| formula | symmetry | case | theory | remark | result |
|---|---|---|---|---|---|
| amorphous Si3N4 with 4.3 NH2 and 4.3 NH per nm² | - | reaction [C5H7O2]* + Ru(chd)(CO)3 → [C5H7O2]Ru(chd)(CO)2* + CO (Ru(chd)(CO)3 = tricarbonyl(1,3-cyclohexadiene)ruthenium) at a full inhibitor layer of acetylacetone (enol) (bound by Hacac + NH2* → C5H7O2* + NH3; 3.4 per nm²), less one molecule per cell,, 1.16 nm² cell | rev-vdW-DF2//r²SCAN+rVV10 | not checked against measurements; a lower path may exist; from a constrained structure, not a true saddle; its edge-sharing tetrahedra may be unusually reactive; one patch of a glass that a learned potential made; the slab has a lower form | ΔE‡ relative to the separated reactants 1.20 eV; transition-state energy relative to the adsorbed state 1.88 eV |
| amorphous In-Ga-Zn-O (In:Ga:Zn = 4:2:3) | - | hydroxyl's O at interstitial H (charge +1) | LAK with a full core hole on r²SCAN geometries | such values missed their lab check; a learned potential made the glass; some sites aren't minima in HSE06; some sites include a lasting rearrangement of the glass | change in centroid energy of an atom's O K-edge absorption on introducing the defect, average of 16 sites 1.00 eV; shift of the intensity-weighted mean energy of the oxygen K-edge absorption from the same atom's defect-free value, minimum over 16 sites 0.66 eV; maximum signed shift among 16 sites of the O K-edge NEXAFS centroid from that of the same atom in the defect-free cell 1.47 eV; 1σ dispersion of the change in X-ray absorption centroid position at the oxygen K edge over 16 sites 0.22 eV; average shift in the center of gravity of the O K-edge absorption relative to the same atom without the defect (3 sites with 2 In and 1 Zn nearest neighbors) 1.16 eV; average shift in the center of gravity of the O K-edge absorption relative to the same atom without the defect (6 sites with 1 In and 2 Zn nearest neighbors) 0.90 eV |
| polar orthorhombic (Pca21) ZrO2 with Ge on 6.25% of the cation sites | - | (111) film at +1% biaxial strain, one quasi-random Zr30Ge2O64 cell, uniform polarization reversal with oxygen crossing the cation planes, through Pbcm | LDA | not checked against measurements | energy barrier to polarisation reversal, ΔEb 159.1 meV per formula unit; energy of the switched state relative to the initial state, with the dopant sites unchanged 5.9 meV per formula unit; ferroelectric polarization Ps along c, half of the total reversal 2P_s 76.9 μC/cm² |
| amorphous In-Ga-Zn-O (In:Ga:Zn = 1:1:4) | - | O atom (bonded to 1 Ga and 3 Zn; 2.92 Å from the defect) at an O vacancy (charge 0; the missing O was bonded to 2 Ga and 1 Zn; nearest metals Ga at 1.4 Å, Ga at 1.6 Å, Zn at 1.7 Å, Ga at 3.1 Å and Ga at 3.5 Å) | r²SCAN | not checked against measurements; a learned potential made the glass; with the core hole its sign may differ | ΔEB(O 1s, initial state) with respect to the pristine-film O average 0.29 eV; initial-state O 1s core-level binding energy shift relative to the same atom in the defect-free structure 0.00 eV |
| amorphous InGaZnO4 | - | O atom (bonded to 2 In and 1 Zn; 3.76 Å from the defect) at an O vacancy (charge +2; the missing O was bonded to 1 In, 1 Ga and 1 Zn; nearest metals Zn at 2.3 Å, In at 2.6 Å, Ga at 2.7 Å, Zn at 3.2 Å and In at 3.4 Å) | r²SCAN | such values missed their lab check; a learned potential made the glass | ¹⁷O quadrupole coupling C_Q (eQV_zz/h) 5.45 MHz; asymmetry ηQ of the quadrupole coupling tensor 0.31 |
| the gas-phase ion-pair formation e⁻ + BH3(AsH3) → BH2(AsH3)⁺ + H⁻ + e⁻ | - | - | CCSD(T)//ωB97X-D3(BJ) | not checked against measurements | Eth (thermochemical, 0 K) 9.80 eV |
| the gas-phase reaction MoEt4 → MoEt3 + Et | - | - | a collision-limit estimate on ωB97M-V//PBE0-D3(BJ) | not checked against measurements | log10 of the upper-bound first-order rate constant (s⁻¹) in the high-pressure limit at 200 °C -6.6; log10 of the upper-bound first-order rate constant (s⁻¹) in the high-pressure limit at 300 °C -1.8; log10 of the upper-bound first-order rate constant (s⁻¹) in the high-pressure limit at 400 °C 1.4 |
| Al(acac)(CH3)2 adsorbed on Al-terminated RuAl(100) | - | acac: acetylacetonate | detailed balance with unit sticking on rev-vdW-DF2 | this method missed its lab check on binding energies | log10(kd/s⁻¹) for desorption at 200 °C -7.6; log10(kd/s⁻¹) for desorption at 300 °C -2.7; log10(kd/s⁻¹) for desorption at 400 °C 0.7 |
| amorphous In-Ga-Zn oxide (In:Ga:Zn = 1:3:6) | - | O atom (bonded to 2 Ga and 1 Zn; 3.90 Å from the defect) at an O vacancy (charge 0; the missing O was bonded to 2 Ga and 1 Zn; nearest metals Ga at 1.3 Å, Ga at 1.7 Å, Zn at 2.3 Å, Ga at 3.1 Å and Zn at 3.1 Å) | r²SCAN | such values missed their lab check; a learned potential made the glass | ¹⁷O quadrupole coupling C_Q (eQV_zz/h) 5.79 MHz; asymmetry ηQ of the quadrupole coupling tensor 0.48 |
| free pair of neutral nitrogen and palladium atoms | - | lowest-energy electronic solution found, vs. two non-interacting atoms | scalar-relativistic ωB97M-V | not checked against measurements | interatomic potential energy U(r) at r = 0.15 Å 10555.8 eV; interatomic potential energy U(r) at r = 0.2 Å 6187.4 eV; interatomic potential energy U(r) at r = 0.25 Å 3870.1 eV; interatomic potential energy U(r) at r = 0.3 Å 2524.9 eV; interatomic potential energy U(r) at r = 0.35 Å 1718.2 eV; interatomic potential energy U(r) at r = 0.4 Å 1216.7 eV |
| interstitial O impurity at a Σ17 asymmetric high-angle grain boundary in bcc Mo (61.9°, (1 -5 5)/(-7 -1 1)) | - | MLIP stability rank 3/60 (rank 1 most stable), solute coverage 0.71 atoms/nm² | PBEsol | not checked against measurements; the solute changed the boundary's structure | E_seg relative to the most stable site in bulk Mo (negative if bound) -2.30 eV |
| carborundum | P6_3mc, #186 | 4H, (10-11)[-12-10] shear, all other stress components relaxed | r²SCAN | - | strain energy at 21% shear strain 267.8 meV/atom; strain energy at 24.5% shear strain 352.2 meV/atom; strain energy at 28% shear strain 441.4 meV/atom; strain energy at 31.5% shear strain 532.6 meV/atom; strain energy at 35% shear strain 622.2 meV/atom |
| clean Ru(0001) | - | C atom (bonded to H and 2 C; one of 2 alike) of intact adsorbed PhSH, adsorbed at an areal density of 0.99/nm² | PBEsol ΔSCF on r²SCAN+rVV10 geometries | not checked against measurements; at best metastable, as a reacted form is lower | core-level C 1s binding-energy shift (relative to C bonded to H and 2 C in gaseous PhSH, 1.39 and 1.39 Å from its heavy neighbours, after adding the adsorbate-free surface's work function) -0.37 eV |
| amorphous In-Ga-Zn-O (In:Ga:Zn = 1:2:1) | - | In atom (with a share of the trapped electrons; neighbours O at 2.16, 2.23, 2.32 and 2.35 Å; nearest metal Ga at 2.79 Å; 4.42 Å from the defect) at interstitial H (charge -1; as a hydroxyl; nearest metals Zn at 2.5 Å, Zn at 2.5 Å, Zn at 2.5 Å, Ga at 3.2 Å and Ga at 3.2 Å) | HSE06 ΔSCF on r²SCAN geometries | not checked against measurements; a learned potential made the glass; metals trap two of the electrons, and in HSE06 such forms are almost never as stable as charge +1; includes a lasting rearrangement of the glass; without the cell's charged background, about 0.2 eV higher per unit of positive charge | In 3d core-level binding energy shift relative to the In average in the defect-free film -0.42 eV |
| monoclinic hafnium dioxide | P2_1/c, #14 | point defect Zr_{Hf} | HSE06 | less sure for a partly filled d or f shell; the host's gap may be too narrow | charge-state transition level (0/-1) referenced to the VBM 5.56 eV; charge-state transition level (0/-1) under the CBM 0.12 eV |
| amorphous In-Ga-Zn-O (In:Ga:Zn = 10:1:1) | - | O atom (bonded to 3 In; to 3 In and 1 Zn without the defect; 3.06 Å from the defect) at interstitial H (charge +1; as a hydroxyl; nearest metals In at 2.6 Å, In at 2.6 Å, In at 3.0 Å, In at 3.1 Å and In at 3.2 Å) | r²SCAN | not checked against measurements; a learned potential made the glass; includes a lasting rearrangement of the glass; without the cell's charged background, about 0.2 eV higher per unit of positive charge; with the core hole its sign may differ | ΔEB(O 1s, initial state) with respect to the pristine-film O average -0.03 eV; initial-state O 1s core-level binding energy shift relative to the same atom in the defect-free structure -0.28 eV |
| a 5-atom Rh cluster on α-cristobalite SiO2(101) with 4.9 single silanols per nm² | - | lowest form found, unreacted with the surface | r²SCAN+rVV10 | this method missed its lab check; may include a change of the surface itself; rests on an intact structure that is metastable against reacting with the surface | island binding energy per atom with respect to well-separated adatoms (> 0 if bound) 1.69 eV; energy required to detach a single atom from the cluster onto the bare surface as an isolated adatom 2.39 eV; formation energy per atom with respect to bulk metal 2.83 eV; Eb = (E_slab + n E_atom − E_cluster/slab)/n 2.96 eV; fragmentation energy, N → 3 + 2 atoms, both fragments adsorbed 3.51 eV |
| (10-10)-oriented GaN with a clean surface | - | etch step Cl2(g) → Cl (on 1 Ga and 1 N) + Cl (on 1 Ga) (Cl2 breaking its Cl-Cl bond), in-plane supercell area: 0.99 nm2 | r²SCAN+rVV10 | not checked against measurements; no saddle was found; the barrier from the intact adsorbed state is unknown | transition-state energy relative to the initial state of the path 0.00 eV |
| the antiphase boundary on (0 0 1) with displacement vector 1/2[1 0 0] in fluorite CoSi2 | - | - | r²SCAN | - | distance from the center of the largest interstitial hole to the nearest nucleus 2.31 angstrom |
| a free-standing (111) film of 8 cation layers cut from polar orthorhombic (Pca21) Hf0.5Zr0.5O2 | - | polar axis c, Hf and Zr in alternate planes, with 1 × (F⁻ added on the positive face and O replaced by F on the negative face) per 45 Å² cell | one-shot HSE06 on r²SCAN+rVV10 orbitals and geometries | not checked against measurements; the k-mesh can miss a band edge | ionization potential (IP) on the positive-polarization side 8.16 eV; ionisation energy I of the surface with negative bound charge 7.45 eV; EA (positive polar face) 2.86 eV; depth of the conduction band minimum below the vacuum level of the negative polar face 2.15 eV; theoretical band gap (counting any surface states) 5.31 eV |
| reaction Ti(N(CH3)2)4(g) + Si2Cl6(g) + H2(g) → TiSi2(s) + 4 CH3NCH2(g) + 6 HCl(g) | - | - | ωB97M-V with measured sublimation enthalpies and rev-vdW-DF2's formation energy of the solid | this method missed its lab check | 298 K reaction enthalpy 8.03 eV |
| initially bare Cu(111), after adsorbing 18.2 H per nm² | - | 0.66 nm² cell | rev-vdW-DF2//r²SCAN+rVV10 | r2SCAN+rVV10 missed its lab check on level shifts | E_vac − EF 4.97 eV; work function shift with respect to the unmodified surface -0.09 eV |
| W adatom on free-standing single-layer 1T-PtSe2 with a V_Pt monovacancy | - | landing site when arriving from above | r²SCAN+rVV10 | the atom pulls one of the sheet's from its place | Bader charge on the W atom 1.42 e; local magnetic moment on the W atom from Hirshfeld partitioning 1.43 μ_B; net magnetic moment (spin) 2 μ_B; shortest W–Se distance d_min 2.48 angstrom |
| gas-phase reaction Zr(MeCp)2Me(OMe) + NH3 → Zr(MeCp)Me(NH2)(OMe) + MeCpH | - | - | ωB97M(2)//PBE0-D3(BJ) | not checked against measurements; the barrier from the reactants' complex may be much higher | ΔH^‡ at 298 K for one step, referenced to isolated reactants 150.5 kJ mol⁻¹ |
| rutile-type TiO2 with 2 substitutional Al on the Ti sublattice and 1 vacancy on the O sublattice per 8-formula-unit cell | - | P1 configuration, lowest in energy of those found, (101) film with in-plane lattice 50% of the way from unstrained to MoO2-matched, ideal rutile setting | LDA | the same calculation in r2SCAN+rVV10 missed its lab check; r2SCAN+rVV10 missed a lab check of how strain shifts anatase's soft mode; undoped rutile TiO2 comes out much too soft | soft TO mode frequency for E ∥ a 278 1/cm; frequency of the soft mode polarized along b 248 1/cm; wavenumber of the soft transverse optical phonon polarised along c 132 1/cm; soft-mode fraction of the ionic dielectric constant along a 0.22; fraction of the b-axis ionic permittivity due to the soft mode 0.13; soft-mode dielectric strength normalised to the sum over all polar phonons (E ∥ c) 0.51 |
| an isolated pair of neutral Mg and Rb atoms | - | lowest electronic state found, relative to the separate atoms | scalar-relativistic CCSD(T) | not checked against measurements | interatomic potential energy U(r) at r = 2.2 Å 3.323 eV; interatomic potential energy U(r) at r = 2.4 Å 2.224 eV; interatomic potential energy U(r) at r = 2.6 Å 1.447 eV; interatomic potential energy U(r) at r = 2.8 Å 0.905 eV; interatomic potential energy U(r) at r = 3 Å 0.534 eV; interatomic potential energy U(r) at r = 3.25 Å 0.246 eV |
| F_O defect in a-In-Ga-Zn-O with a cation ratio of In:Ga:Zn = 3:1:2 | - | site average, EF at the conduction-band edge, referenced to ½F2 and ½O2 | DD-PBE0 | a learned potential made the glass; not checked against measurements; some sites trap no further electrons | charged-state formation energy (q = +1) -0.68 eV |
| Si(100)-2×1 surface saturated with H–Si–Si–OH dimers, all oriented the same way within a row | - | Cl atom (bonded to Hf; one of 4 alike) of intact adsorbed HfCl4, adsorbed at an areal density of 0.85/nm² | r²SCAN+rVV10 | - | d_Cl-Hf 2.37 angstrom; height above the topmost non-hydrogen atom of the adsorbate-free surface 1.3 angstrom |
| gas-phase reaction Be(OtBu)2 → Be(OtBu) + OtBu | - | - | a collision-limit estimate on CCSD(T)//PBE0-D3(BJ) | not checked against measurements | log10 of the upper-bound first-order rate constant (s⁻¹) in the high-pressure limit at 200 °C -39.3; log10 of the upper-bound first-order rate constant (s⁻¹) in the high-pressure limit at 300 °C -29.1; log10 of the upper-bound first-order rate constant (s⁻¹) in the high-pressure limit at 400 °C -22.0 |
| non-crystalline In-Zn oxide of metal composition In:Zn = 1:3 | - | O atom (neighbours Zn at 1.98 Å (which has 4 O), Zn at 1.99 Å (4 O), Zn at 2.06 Å (3 O), In at 2.10 Å (5 O); 2.74 Å from the defect) at an O vacancy (charge 0; the missing O was bonded to 2 In and 2 Zn; nearest metals Zn at 1.6 Å, Zn at 1.8 Å, In at 1.9 Å, In at 2.8 Å and Zn at 2.9 Å) | r²SCAN | such values missed their lab check; a learned potential made the glass; the sign means little, as η is near 1 | ¹⁷O quadrupole coupling C_Q (eQV_zz/h) 0.86 MHz; asymmetry ηQ of the quadrupole coupling tensor 0.89 |
| gaseous CrH⁻ | - | quintet, anion of: chromium monohydride | ωB97M-V//ωB97X-D3(BJ) | a ground state's spin is unsure; spin-contaminated | septet electronic energy relative to the quintet 0.13 eV |
| α-Al2O3 | R-3c | Rh on Al's site, net spin 2 μB at charge -2 and 1 μB at charge -3 | HSE06 | one charge is never the lowest (negative U); one vibration describes it poorly; from an extrapolated curve; such barriers missed their lab check, and real ones can be far lower | Marcus barrier height for electron trapping at the defect with charge -2 0.55 eV |